Calculations on ZrAg2 (space group I4/mmm) with DFT-PBE yield a mean atomic volume of 19.2 A^3/atom.
Calculations on sphalerite zinc telluride with GW (G0W0 from PBE) yield a calculated band-gap energy of 2.14 eV. Measurements on it find a band gap of 2.26 eV (cubic, 300 K).
With rev-vdW-DF2, we obtain for Ge2Ga2Se5 (space group P-3m1) a density ρ of 5.641 g/cm3, an average nearest-neighbour interatomic distance of 2.654 Å, a lattice constant a of 3.835 Å, a c lattice constant of 15.71 Å and an avg. 1NN shell distance (Se site) of 2.730 Å.
With DFT-PBEsol, we obtain for GaAlNAs (space group P3m1) (remark: doubtful: differences from other cells or methods may come from unequal k-meshes, smearings or other settings) a lowest zone-centre optic mode frequency (negative when imaginary) of 92.81 1/cm.
Calculations on AlTaS4 (space group Cmmm) with DFT-PBEsol yield a mean atomic volume of 19.4 A^3/atom.
Calculations on FeCo2Si6 (space group P-3m1) with DFT-PBEsol yield a mean atomic volume of 12.6 A^3/atom.
With PET-MAD-S 1.6+D3(BJ) (machine-learned potential), we obtain for Hf2ZrSiSe8 (space group Amm2) (at 0.5 gigapascals) a mean atomic volume of 24.9 A^3/atom.
Calculations on FeCoB2 (space group Cc) with MACE-MPA-0 (machine-learned potential) yield a mean atomic volume of 7.7 A^3/atom.
With DFT-PBEsol, we obtain for Ni2AgSn (space group Fm-3m) (+3% uniaxial strain along [111]) a mean atomic volume of 14.3 A^3/atom.
Calculations on SrCuHfO4 (space group I4mm) (at 2.5 GPa) with DFT-PBEsol yield a lattice constant a of 3.742 Å, a c lattice constant of 11.95 Å, a density ρ of 7.815 g/cm3, an average nearest-neighbour interatomic distance of 2.039 Å, a d_min(O–first shell) of 1.871 Å and a largest O–ligand distance in the first coordination shell of 2.082 Å.
Calculations on YSc6InN8 (space group C2/m) with PET-OMAD-S (machine-learned potential) (remark: without LO-TO splitting) yield a highest optical phonon frequency at Γ of 636 1/cm.
With DFT-PBEsol, we obtain for Sr3Nb2TiO9 (space group P-3m1) (uniaxial ε_[0001] = +1.5%, ε⊥ = 0) a DOS near EF (about ±0.4 eV) of 0.221 states/eV per atom, a strain energy per atom of 2.251 meV/atom and a uniaxial stress σ (positive in tension) of 4.180 GPa.